AbA-BcB-CaC-AbA-BcB-CaC stacked 6-layer MoS2, registry given bottom first, anions in caps by optB86b-vdW (remark: not checked against measurements) -> van der Waals gap between the facing atomic planes of layers 1 and 2 from the bottom 3.037 Å, van der Waals gap between the facing atomic planes of layers 2 and 3 from the bottom 3.036 Å, van der Waals gap between the facing atomic planes of layers 3 and 4 from the bottom 3.036 Å, van der Waals gap between the facing atomic planes of layers 4 and 5 from the bottom 3.036 Å, van der Waals gap between the facing atomic planes of layers 5 and 6 from the bottom 3.038 Å